Calculated properties

Within r2SCAN+rVV10, AsP5 (space group Cm) is found to have a minimum interatomic separation between neighbouring layers of 3.56 Å.
Within HSE06, a tin-for-indium substitution (Sn(In)) in CuIn₃P₂Te₂ (space group P4̄m2, #115) (site 1d at 0 0 0.5) is found to have a trap level Et − Ev (+1/0) of 0.80 eV and a donor ionization energy (+1/0) of 0.00 eV.
The (001) face of MgTi₅O₁₀ (space group P2₁/m, #11) (terminated by 2 O, with MgO beneath) was studied in r2SCAN, where its change in distance of the outermost O atoms from the slab midplane on relaxation equals -0.09 Å.
Within r2SCAN, the (110) face of La₂Si₂O₇ (space group C2/m, #12) (terminated by 2 O, with La beneath) is found to have a γ_surf of 0.94 J m-2.
Within r2SCAN, the (031) surface of Y3Si5 (space group Fdd2) (ending in Si over 2 Si and, on the other side, ending in 2 Si over 3 Y) is found to have a mean surface energy γ of 1.06 J m-2 and a tensile surface stress averaged over both faces and all in-plane directions of 1.0 N/m.
A copper-for-carbon substitution (Cu(C)) in 4H-SiC (site 2a at 0 0 0.19) was studied in DD-RSH-CAM (remark: further charges may be stable), where its ZPL energy for electron capture by the +2 charge state equals 1.85 eV, its lattice relaxation energy for electron capture by the +2 charge state equals 0.52 eV, its ⟨ħω⟩ (e⁻ capture, initial q = +2) equals 63 meV, its lower limit on the Huang–Rhys factor for electron capture by a center of charge +2 equals 8.2, its classical activation energy for non-radiative electron capture by a centre of charge +2 equals 0.86 eV and its photoluminescence peak energy for radiative recombination of a conduction-band electron with the defect in charge state +2 equals 1.33 eV.
The (001) face of alpha-Sr₂Cu(BO₃)₂ (terminated by half a layer of Cu, with O beneath, from the bulk band edges) was studied in HSE06, where its IP equals 6.19 eV.
Within r2SCAN, stannite Cu2CdGeSe4 (space group I-42m) is found to have a first-neighbor distance r(Cu–Se) of 2.41 Å, a first-neighbor distance r(Ge–Se) of 2.41 Å and a first-neighbor distance r(Cd–Se) of 2.66 Å.
Within r2SCAN, the (010) face of LaNi (space group Cmcm, #63) (La-terminated, with Ni beneath) is found to have a change in distance of the outermost La atoms from the slab midplane on relaxation of 0.06 Å.
In on Cd's site in MgCd2Se2S (space group Cmc21) was studied in DD-RSH-CAM (remark: further charges may be stable), where its trap level Et − Ev (+1/0) equals 3.10 eV and its donor ionization energy (+1/0) equals 0.04 eV.
Sr3(BO3)P (space group P63/mmc) was studied in r2SCAN with HSE06 band edges (remark: only lower bounds), where its p-type Fermi-level pinning energy relative to the valence band maximum equals 0.05 eV.
The (101̄7) face of LaAgTeS (space group R3̄m, #166) (S-terminated, with Te beneath) was studied in r2SCAN+rVV10, where its change in distance of the outermost S atoms from the slab midplane on relaxation equals 0.09 Å.